compound  space group  theory  result  lab value
cyanuric chloride  C2/c  r2SCAN+rVV10 shifted to the HSE06 gap  long-wavelength refractive index 1.79; optical permittivity ε_opt 3.20; RI at 589 nm 1.83; long-wavelength Δn 0.383; optical anisotropy Δn (589 nm) 0.417; reciprocal dispersive power 31  -
NdEr3S6  P21/m  r2SCAN shifted to the HSE06 gap  long-wavelength refractive index 2.50; optical permittivity ε_opt 6.23; RI at 589 nm 2.67; long-wavelength Δn 0.024; optical anisotropy Δn (589 nm) 0.036; photon energy hν at the 1 per micron onset of direct absorption 2.47 eV  -
Tl3AcAs2O6  P-3m1  r2SCAN shifted to the HSE06 gap + SOC  long-wavelength refractive index 2.18; optical permittivity ε_opt 4.74; RI at 589 nm 2.28; long-wavelength Δn 0.065; optical anisotropy Δn (589 nm) 0.108; reciprocal dispersive power 14  -
BaPb2Cl6  P-31m  r2SCAN+rVV10 shifted to the HSE06 gap  long-wavelength refractive index 1.86; optical permittivity ε_opt 3.45; RI at 589 nm 1.91; long-wavelength Δn 0.036; optical anisotropy Δn (589 nm) 0.039; reciprocal dispersive power 25  -
Rb2CdSnBr6  R-3  r2SCAN+rVV10 shifted to the HSE06 gap  long-wavelength refractive index 2.04; optical permittivity ε_opt 4.15; RI at 589 nm 2.19; long-wavelength Δn 0.041; optical anisotropy Δn (589 nm) 0.051; photon energy hν at the 1 per micron onset of direct absorption 2.93 eV  -
LiMn2SnO6  P1  r2SCAN+U shifted to the HSE06 gap  long-wavelength refractive index 2.47; optical permittivity ε_opt 6.09; RI at 589 nm 2.82; long-wavelength Δn 0.072; optical anisotropy Δn (589 nm) 0.616; photon energy hν at the 1 per micron onset of direct absorption 1.62 eV  -
Cr2NiB2  Immm  r2SCAN shifted to the HSE06 gap  long-wavelength refractive index 5.62; optical permittivity ε_opt 31.5; RI at 589 nm 6.50; long-wavelength Δn 0.958; optical anisotropy Δn (589 nm) 2.201; photon energy hν at the 1 per micron onset of direct absorption 1.16 eV  -
CsNpTaO6  Imma  r2SCAN shifted to the HSE06 gap  long-wavelength refractive index 2.06; optical permittivity ε_opt 4.25; RI at 589 nm 2.13; long-wavelength Δn 0.017; optical anisotropy Δn (589 nm) 0.021; reciprocal dispersive power 20  -
Rb2LiPbF6  R-3m  r2SCAN shifted to the HSE06 gap  long-wavelength refractive index 1.52; optical permittivity ε_opt 2.30; RI at 589 nm 1.54; long-wavelength Δn 0.015; optical anisotropy Δn (589 nm) 0.024; reciprocal dispersive power 22  -
chromium thiophosphate  C2/m  r2SCAN+rVV10 shifted to the HSE06 gap  long-wavelength refractive index 2.59; optical permittivity ε_opt 6.73; RI at 589 nm 2.83; long-wavelength Δn 0.373; optical anisotropy Δn (589 nm) 0.507; photon energy hν at the 1 per micron onset of direct absorption 2.66 eV  -
Sr3Cu2O4Cl2  I4/mmm  r2SCAN shifted to the HSE06 gap  long-wavelength refractive index 2.12; optical permittivity ε_opt 4.48; RI at 589 nm 2.27; long-wavelength Δn 0.405; optical anisotropy Δn (589 nm) 0.581; photon energy hν at the 1 per micron onset of direct absorption 3.39 eV  -
BaSr2WO6  P21/c  r2SCAN shifted to the HSE06 gap  long-wavelength refractive index 1.99; optical permittivity ε_opt 3.98; RI at 589 nm 2.05; long-wavelength Δn 0.029; optical anisotropy Δn (589 nm) 0.033; reciprocal dispersive power 27  -
K2RhAgH6  P-3m1  r2SCAN shifted to the HSE06 gap  long-wavelength refractive index 1.91; optical permittivity ε_opt 3.64; RI at 589 nm 1.99; long-wavelength Δn 0.292; optical anisotropy Δn (589 nm) 0.380; reciprocal dispersive power 14  -
Co2RhS4  Imma  r2SCAN shifted to the HSE06 gap  long-wavelength refractive index 3.98; optical permittivity ε_opt 15.8; RI at 589 nm 3.49; long-wavelength Δn 0.155; optical anisotropy Δn (589 nm) 0.929; photon energy hν at the 1 per micron onset of direct absorption 1.51 eV  -
LiLaAmSbO6  P-1  r2SCAN shifted to the HSE06 gap  long-wavelength refractive index 1.95; optical permittivity ε_opt 3.79; RI at 589 nm 1.98; long-wavelength Δn 0.020; optical anisotropy Δn (589 nm) 0.030; reciprocal dispersive power 31  -
KIn2PuBr6  R3  r2SCAN+rVV10 shifted to the HSE06 gap  long-wavelength refractive index 1.87; optical permittivity ε_opt 3.50; RI at 589 nm 1.92; long-wavelength Δn 0.030; optical anisotropy Δn (589 nm) 0.035; reciprocal dispersive power 24  -
La3GdO4Br4  P4mm  r2SCAN shifted to the HSE06 gap  long-wavelength refractive index 1.98; optical permittivity ε_opt 3.94; RI at 589 nm 2.02; long-wavelength Δn 0.062; optical anisotropy Δn (589 nm) 0.065; reciprocal dispersive power 39  -
iron aluminate  Imma  r2SCAN+U shifted to the HSE06 gap  long-wavelength refractive index 1.82; optical permittivity ε_opt 3.32; RI at 589 nm 1.85; long-wavelength Δn 0.012; optical anisotropy Δn (589 nm) 0.013; reciprocal dispersive power 45  FeAl2O4 (hercynite, Fd-3m): refractive index = 1.835 (at 589 nm)
Y3Ag3HfTe8  R-3m  r2SCAN shifted to the HSE06 gap + SOC  long-wavelength refractive index 3.13; optical permittivity ε_opt 9.81; RI at 589 nm 4.20; long-wavelength Δn 0.150; optical anisotropy Δn (589 nm) 0.338; photon energy hν at the 1 per micron onset of direct absorption 1.37 eV  -
C7H7Cl2CuNO  P-1  r2SCAN+rVV10 shifted to the HSE06 gap  long-wavelength refractive index 1.82; optical permittivity ε_opt 3.30; RI at 589 nm 1.87; long-wavelength Δn 0.316; optical anisotropy Δn (589 nm) 0.354; reciprocal dispersive power 20  -
La3NiFeS7  P63  r2SCAN shifted to the HSE06 gap  long-wavelength refractive index 2.62; optical permittivity ε_opt 6.84; RI at 589 nm 2.87; long-wavelength Δn 0.012; optical anisotropy Δn (589 nm) 0.036; photon energy hν at the 1 per micron onset of direct absorption 2.48 eV  -
Rb2LiNp3O12  R-3m  r2SCAN shifted to the HSE06 gap  long-wavelength refractive index 2.07; optical permittivity ε_opt 4.28; RI at 589 nm 2.18; long-wavelength Δn 0.136; optical anisotropy Δn (589 nm) 0.232; reciprocal dispersive power 11  -
ordered KNaTe0.5S0.5  P4mm  r2SCAN+rVV10 shifted to the HSE06 gap  long-wavelength refractive index 1.96; optical permittivity ε_opt 3.83; RI at 589 nm 2.06; long-wavelength Δn 0.035; optical anisotropy Δn (589 nm) 0.041; reciprocal dispersive power 12  -
Ag2PbSnCl6  R3  r2SCAN shifted to the HSE06 gap + SOC  long-wavelength refractive index 2.05; optical permittivity ε_opt 4.22; RI at 589 nm 2.13; long-wavelength Δn 0.067; optical anisotropy Δn (589 nm) 0.081; reciprocal dispersive power 18  -